Simulation summary

1. Pca2₁ Hf₀.₅Zr₀.₅O₂ with 6.25% Sr on cation sites, compensated by vacancies on 3.12% of O sites, Hf₁₅Zr₁₅Sr₂O₆₂ SQS supercell, one configuration, matched to the polar phase's (001) plane at +2% biaxial strain, own lowest-energy orientation: r²SCAN (remark: not checked against measurements) relative energy (polar Pca2_1 film = 0) -17.7 meV per formula unit